Calculated properties

formula; symmetry; theory; remark; result
LiBa2AlO4 (lithium barium aluminum oxide); P2_1/m, monoclinic; DFT-r2SCAN; -; "magnitude of C_Q(Al) 2.97 MHz; max. NQR freq. (Al) 0.867 MHz"
K2ErSbTe4; P2/m, monoclinic; DFT-HSE06; 4f levels left out; computed bandgap energy 1.75 eV
GdSeI; Pmmn, orthorhombic; r2SCAN+rVV10; -; "V_zz(Gd) -1.77 ×10²¹ V/m²; gadolinium electric field gradient (EFG) asymmetry parameter 0.08; magnitude of C_Q(Gd) 54.2 MHz; max. NQR freq. (Gd) 27.2 MHz; V_zz(Se) 1.37 ×10²¹ V/m²; selenium electric field gradient (EFG) asymmetry parameter 0.30"
Ba-Ca-In-Sn compound Ba2CaIn3Sn4; P-4m2, tetragonal; DFT-r2SCAN; -; "average Ba Bader charge 1.27 e; average Ca Bader charge 1.33 e; average In Bader charge -0.22 e; average Sn Bader charge -0.80 e"
La4SiAsSe2; P2/m, monoclinic; r2SCAN+rVV10; -; "real part of the dielectric function at 633 nm 5.4; optical dielectric constant (imaginary part, 633 nm) 5.8"
Ni-Rh-Pt compound NiRh2Pt; I-4m2, tetragonal; DFT-r2SCAN; metallic, and in good metals electrons carry most of the heat; "Pugh ratio (K/G) 2.10; P-wave velocity V_P 5.39 km/s; transverse elastic wave velocity v_t 2.91 km/s; mean acoustic wave velocity 3.25 km/s; Debye characteristic temperature 406 K; minimum lattice thermal conductivity 1.1 W/m-K"
Sc-Zr compound Sc3Zr; P2_1/m, monoclinic; DFT-r2SCAN; -; formation energy 0.00 eV/atom
Rb3Sc2Cl9 (rubidium scandium chloride); R-3c, rhombohedral; r2SCAN with spin–orbit coupling; -; "SOC-induced valence-band spin splitting 0.00 meV; valence-band spin-splitting coefficient α 0.00 eV Å; conduction-band spin splitting Δ_c 0.00 meV; linear spin-splitting coefficient of the conduction band 0.00 eV Å"
Ce-Ni-Sn compound CeNiSn2; Cmcm, orthorhombic; DFT-r2SCAN; -; formation energy -0.63 eV/atom
Sr5Ag5Zn2; C2/m; DFT-r2SCAN; -; "ε_2^inter(3 eV) 3.9; ε_2^inter(5 eV) 2.4"
Na3Ce2MnS6 (sodium cerium manganese sulfide); C2/m, monoclinic; DFT-r2SCAN; -; net spin moment 0.50 μB per atom
Bi6O5F8; P1, triclinic; DFT-r2SCAN; -; "electron occupation of the 6s subshell per bismuth atom 1.8; Bi 6s-band center vs. VBM (occupied states) -7.82 eV; electron occupation of the 6p subshell per bismuth atom 1.2; Bi 6p-band center vs. VBM (occupied states) -3.70 eV; electron occupation of the 2p subshell per oxygen atom 5.0; O 2p-band center vs. VBM (occupied states) -2.08 eV"
KCuCrCl6 (potassium copper chromium chloride); C2, monoclinic; r2SCAN+U+rVV10; -; "density-of-states mass of conduction electrons 17 m0; effective conduction band density of states (300 K) 1.8e+21 cm^-3; energy distance to the next-lowest conduction band with the same spin orientation 1.34 eV; m_h* (DOS) 18 m0; valence-band effective DOS at room temperature 2e+21 cm^-3; spacing between the uppermost valence band and the next one of like spin 0.36 eV"
BaCaTa2O7; Immm; DFT-HSE06; -; "computed direct gap E_g^dir 4.17 eV; computed band gap including spin-orbit coupling 3.85 eV; computed min. direct gap (incl. SOC) 4.15 eV"
K2Cu2MnBr6; C2/m; r2SCAN+U+rVV10; -; "hole mass along the b-axis 1.1 m0; hole band mass in a direction inclined at 7° to [100] 3.7 m0; hole effective mass at 7° from the normal to the ab plane 34 m0"
Ag2CuRhO4 (silver copper rhodium oxide); P2/m, monoclinic; r2SCAN+U; -; formation energy -0.67 eV/atom
Sc-Rh compound Sc4Rh; I4/m, tetragonal; DFT-r2SCAN; -; "Sc 3d projected DOS at the Fermi level (states/eV per Sc atom) 0.76; Rh 4d projected DOS at the Fermi level (states/eV per Rh atom) 0.37"
C9H18N2O3S; P2_1, monoclinic; r2SCAN+rVV10; -; "electron occupation of the 2p subshell per nitrogen atom 3.9; N 2p-band center vs. VBM (occupied states) -4.52 eV; electron occupation of the 3p subshell per sulfur atom 1.6; S 3p-band center vs. VBM (occupied states) -6.70 eV"
Mn4FeCo10Ge5 (manganese iron cobalt germanide); R-3m, rhombohedral; DFT-r2SCAN; -; average volume per atom 11.5 Å³/atom
TlFeCl3 (thallium iron chloride); C2/c, monoclinic; DFT-HSE06; -; max. abs. magnetic moment per Fe atom (within atomic spheres) 3.58 Bohr magnetons
ordered Zn2In0.5Ga0.5; F-43m, cubic; DFT-r2SCAN; -; "ω_p 9.72 eV; root-mean-square Fermi velocity 13.8 ×10⁵ m/s; ρ_0 × λ 7.47 ×10⁻¹⁶ Ω m²"
Ca-Mg-Pd compound Ca2MgPd; P4/mmm, tetragonal; DFT-r2SCAN; -; "unscreened intraband plasma energy 5.40 eV; minimum unscreened plasma energy over polarizations 5.31 eV; ħω of the lowest plasmon 9.54 eV; negative of the ratio of the real to the imaginary part of the permittivity at 633 nm 1.7; absorptance averaged over the solar spectrum in the opaque limit 27 %; T_vis of a 10 nm film 55 %"
Na2NpMoO6 (sodium neptunium molybdenum oxide); P2_1/c, monoclinic; DFT-r2SCAN; -; "electron effective mass along a direction 10° from [10−1] 0.96 m0; electron effective mass along b 1.0 m0; electron effective mass along a direction 26° from the reciprocal axis c* 1.2 m0"
Y4MgGa12; Im-3m; DFT-r2SCAN; -; "unscreened intraband plasma energy 4.30 eV; ħω of the lowest plasmon 13.99 eV; negative of the ratio of the real to the imaginary part of the permittivity at 633 nm 0.26; absorptance averaged over the solar spectrum in the opaque limit 30 %; T_vis of a 10 nm film 14 %; interband ε_2 averaged over 800–2500 nm 58"